Simulation summary

[PBE] Ag5CuSn2 (Pmm2): average volume per atom = 18.7 Å^3/atom
[PBE] MgCaAsBr (No. 25) (remark: doubtful: it includes the strain energy of another functional's geometry): ΔHf = -1.06 eV atom⁻¹